First-principles data

* Cd₃Mn₂SeTe₄ [I4̄m2, no. 119]: HSE06 hybrid DFT (remark: not the ground state) largest local spin magnetic moment μ_spin 4.534 μB